With r²SCAN, we obtain for GaK₂F₅ (P4/mmm) (remark: without LO-TO splitting) a highest Γ-point phonon frequency of 541 1/cm.
With GGA-PBEsol, we obtain for TlLi₂AsI₆ (R-3) a hole conductivity effective mass (directional harmonic mean) of 0.400 m_e, a Voigt–Reuss–Hill shear modulus of 7.99 GPa, a Hill-averaged Young's modulus of 19.91 GPa, a C11 of 30.57 GPa and a C12 of 9.40 GPa.
Calculations on Na₂MgSiSe₄ (I-42m) with HSE (remark: without LO-TO splitting) yield a highest Γ-point phonon frequency of 445 1/cm.
Calculations on NiCoLaAs₂ (I-4m2) (uniaxial [001] strain of -2%) with GGA-PBEsol yield a density of states N(E) averaged over approximately EF ± 0.2 eV of 0.861 states/eV per atom, an electron spin polarization in an energy window around EF of -40.15 %, a largest on-site spin moment of 0.445 Bohr magnetons, a total energy per atom referenced to zero strain of 1.363 meV/atom and a uniaxial stress σ (positive in tension) of -1.660 GPa.
With r²SCAN, we obtain for HgBe₃S₄ (Cmmm) an E_form of -0.33 eV atom⁻¹.
Calculations on Zn₃CaO₄ (R-3m) with mBJ (remark: doubtful) yield a hole conductivity effective mass (directional harmonic mean) of 1.131 m_e.
With vdW-DF3-opt2, we obtain for Ti6Mn3TlIn2 (Cmmm) a calculated Eg of 0.00 eV.
Calculations on Sr2PtAu3 (R-3m) with HSE yield a density of states N(E) averaged over approximately EF ± 0.2 eV of 0.397 states/eV per atom.
With GGA-PBEsol, we obtain for Zr2HfN3 (Immm) an isotropic aggregate VP of 7.167 km s⁻¹, a S-wave velocity of the polycrystalline material of 4.125 km s⁻¹ and a Debye temperature from elastic constants of 601.3 K.
With WC, we obtain for Cd₃PI₃ (Pm) a volume of 35.4 A^3/atom.
With r²SCAN, we obtain for orthorhombic SnTi₃ a volume of 17.8 A^3/atom.
Calculations on BaSrGe (F-43m) (on the lattice of BaSrSi) with HSE yield a calculated Eg of 0.56 eV.
Calculations on SnMgBr₆ (R-3) with GW (G0W0 from r2SCAN) yield a calculated Eg of 3.01 eV.
With r2SCAN+SOC, we obtain for Ta3Ga4 (Immm) a calculated Eg of 0.00 eV.
With rVV10, we obtain for AuAsCO (P2₁/m) an electron band mass of 0.68 m_e.
With PET-OMAD-S (machine-learned potential), we obtain for TiV2N (P4/nmm) a B0 of 198 GPa.